Calculated properties

RbNaTeBr6 (P312)
functional: r2SCAN+rVV10
mean Bader charge (Rb): 0.86 e
mean Bader charge (Na): 0.87 e
mean Bader charge (Te): 1.47 e
mean Bader charge (Br): -0.53 e